With r2SCAN meta-GGA, we obtain for an O atom (bonded to 3 In and 1 Zn at 2.07 to 2.23 Å) in amorphous indium gallium zinc oxide with an atomic ratio of In:Ga:Zn = 5:1:3 (non-defective cell, melt-quench realization 3) (remark: such values missed their lab check; a learned potential made the glass) a NQCC C_Q for ¹⁷O of 2.12 MHz and an asymmetry parameter of the nuclear quadrupole interaction of 0.69. With PBE0-D3(BJ), we obtain for the gas-phase reaction Pt(CH3)2(CO)2 → Pt(CO)2 + C2H6 a transition-state imaginary frequency, given as a positive number of 515 1/cm, a length of the breaking Pt-C bond in the transition state of 2.211 Å and a dTS(C–C) of the forming bond of 2.056 Å. Calculations on He migration by the interstitial mechanism in hcp Co (P63/mmc) (path: the lowest for long-range travel) with RPBE yield a barrier height for migration of 0.16 eV. With PBE0-D3(BJ)/SMD//B3LYP-D4, we obtain for the cleavage of the Si–O bond by aqueous F⁻ in the Si(OSiH3)(OH)2-OSiH3 cluster model of SiO2 (with 3 extra explicit water molecules and 1 M etchant, via an associative route) (remark: this method missed its lab check; the change with temperature is unreliable) a log10 of the per-bond transition state theory rate in s⁻¹ at 80 °C in 1 M etchant of 1.1. With ωB97X-D3(BJ), we obtain for the metathesis reaction WOCl4 + AlH(CH3)2 → WH(O)Cl3 + Al(CH3)2Cl in the gas phase an entropy change of the reaction at 298 K and 1 bar of 18.3 J/(mol K) and a ΣZPE(products) − ΣZPE(reactants) of 5.6 kJ mol⁻¹. With HSE06 hybrid DFT, we obtain for interstitial C in α-Al2O3 (R-3c) (charge +1, spin 1/2, about C1 symmetry, nucleus: Al with 6 O at 1.82 to 2.11 Å, 2.77 Å from the atom with the most spin) (remark: this charge is never the stable one; the isotropic part lacks core polarization) a ²⁷Al isotropic hyperfine coupling constant of 28.8 MHz and a ²⁷Al dipolar hyperfine coupling b (A∥ = a_iso + 2b) of 1.85 MHz. With DFT-LDA, we obtain for Al0.67Sc0.33N (wurtzite), Gd content 8.33% of cation sites (unstressed, disorder represented by a single Al28Sc16Gd4N48 quasirandom cell) an ε11^S (static, ⊥ c) of 10.62 and a static dielectric tensor component ε33 at fixed strain of 14.77. With r2SCAN+rVV10, we obtain for an antiparallel heterobilayer of SnSe2 on HfSe2 undergoing interlayer sliding from AbC AcB to AbC BaC (stacking listed bottom to top, anions in uppercase, layers strained to a common in-plane lattice constant) (remark: not checked against measurements) a sliding barrier (out of AbC AcB stacking) of 18.82 meV per unit cell, a sliding barrier per area (out of AbC AcB stacking) of 1.520 meV/Å², a sliding barrier (out of AbC BaC stacking) of 9.53 meV per unit cell and a peak interlayer shear stress (out of AbC AcB stacking) of 328 MPa. Calculations on the aqueous cleavage of the Si-Si bond of Si(OH)2F-SiH3 (a cluster model of silicon) by F⁻ (3 further explicit waters, etchant at 1 mol/L, an alternative to the lowest path found, associative path) with PBE0-D3(BJ)/SMD//B3LYP-D4 (remark: this method missed its lab check) yield an activation free energy at 25 °C (largest rise from the reactants or any earlier minimum) of 54.3 kJ mol⁻¹. Calculations on the homogeneous gas-phase protolytic reaction between MoCl5 and N2H4 producing Mo(NH2NH)Cl4 and HCl with transition-state theory with Eckart tunneling on ωB97M-V//ωB97X-D3(BJ) (remark: this method missed its lab check on rates; overstated, as the saddle lies below the reactants) yield a log10 of the reaction efficiency k/k_coll at 100 °C in the high-pressure limit of -1.6, a log10 of the reaction efficiency k/k_coll at 200 °C in the high-pressure limit of -2.5, a log10 of the reaction efficiency k/k_coll at 300 °C in the high-pressure limit of -3.0 and a log10 of the reaction efficiency k/k_coll at 400 °C in the high-pressure limit of -3.4. Calculations on the reaction Si-H + HCl → Si-Cl + H2 of one molecule with one Si-H bond in hydrogenated amorphous silicon carbonitride (SiCN:H) with 39% H (modelled as Si36N22C28H54) (at one 1.49 Å bond picked for a low transition state, with the attacked Si bonded to 1 H, 1 N and 2 C, and the leaving H to 1 Si) with r2SCAN+rVV10 (remark: this method missed its lab check on reaction energies; the glass is a bond-switching model) yield a ΔrG at 25 °C and gas partial pressures of 1 bar each, with the by-product released as a gas of -1.13 eV, a ΔrG at 400 °C and gas partial pressures of 1 bar each, with the by-product released as a gas of -1.05 eV and a ΔrG at 900 °C and gas partial pressures of 1 bar each, with the by-product released as a gas of -0.97 eV. Calculations on the aqueous cleavage of the Si-H bond of Si(SiH3)(CH3)(OH)-H (a cluster model of silicon with carbon) by F⁻ (with 3 extra explicit water molecules and 1 M etchant, via an associative route) with ωB97M-V/SMD//B3LYP-D4 (remark: this method missed its lab check; in ωB97M-V/SMD it lies below a neighboring minimum, so is no barrier from that side) yield a ΔG of TS1 for Si-F bond formation at 25 °C with respect to the separate reactants of 43.3 kJ mol⁻¹ and a Gibbs free energy change at 25 °C from the isolated reactants to the third transition state (transfer of hydrogen) of 66.2 kJ mol⁻¹. With r2SCAN meta-GGA, we obtain for hexagonal AlN (P63mc) (hexagonal wurtzite, shear plane (10-10), shear direction [0001], cell otherwise free to deform) (remark: past the first instability in r2SCAN) a shortest interatomic distance d(Al–N) at the highest stress for pairs that were neighbours before straining of 1.84 Å and a maximum Al–N bond length at peak stress (bonds as defined in the unstrained crystal) of 2.04 Å. Calculations on gaseous RhF(CO)2⁺ (doublet, cation of: dicarbonylfluororhodium) with ωB97X-D3(BJ) yield a minimum Hirshfeld spin population on a single CO ligand of 0.00 and a highest Hirshfeld spin population among the CO ligands of 0.03. Calculations on HfCl4 adsorbed on a full inhibitor layer of acetic acid (bound by AcOH + OH* → C2H3O2* + H2O; 5.7 per nm²) on wurtzite-structure (B4) CoO(0001) with 5.7 bridging OH per nm², standing in for the native oxide of cobalt (1.40 nm² surface unit cell) with transition-state theory on HSE06-D3(BJ)//r2SCAN+rVV10 (remark: not checked against measurements; with estimated vibrations) yield a base-10 logarithm of the rate constant for desorption of the intact molecule in s⁻¹ at 150 °C of 11.9. With r2SCAN-D4//rev-vdW-DF2, we obtain for the formation of gas-phase Nb2I10 from crystalline Nb2I10 (molecular solid, P-1, 1 f.u. per primitive cell) (remark: the same calculation in rev-vdW-DF2 missed its lab check on differences between like compounds) an energy of sublimation in the static-lattice approximation of 161.6 kJ mol⁻¹, a solid-to-gas enthalpy change at 298 K of 156.7 kJ mol⁻¹ and a D4 term of the sublimation energy excluding zero-point and thermal effects of 99.9 kJ mol⁻¹.